[GGA-PBEsol] Sr2CdTeO6 [C2/m], (010) surface, 5.7 Å thick film: surface energy γ = 1.0 J m⁻²
[optB88-vdW] IrRhCoCu [P3m1], (11-20) surface, 4.0 Å film (remark: doubtful: it includes the strain energy of another functional's geometry): surface energy γ = 2.8 J m⁻²
[GGA-PBEsol] GdCr2Si2 [I4/mmm], (100) surface, 3.8 Å thick film: surface energy γ = 2.1 J m⁻²
[PET-MAD-S 1.6 (machine-learned potential)] Hf2Pd2Au [Cmcm], (110) surface, 9.3 Å film (remark: doubtful): surface energy γ = 1.9 J m⁻²
[MACE-MPA-0 (machine-learned potential)] Fe2AlSi [P4/mmm], (110) surface, 3.9 Å thick film: surface energy γ = 1.7 J m⁻²
[r²SCAN] In6PSb5 [C2/m], (110) surface, 7.9 Å thick film: surface energy γ = 0.2 J m⁻²
[MS1] Ti2ZnAl [P4/mmm], (110) surface, 5.9 Å thick film (remark: doubtful: it includes the strain energy of another functional's geometry): surface energy γ = 1.8 J m⁻²
[SevenNet-0 (machine-learned potential)] TaPt [Pmma], (100) surface, 11.5 Å thick film: surface energy γ = 1.7 J m⁻²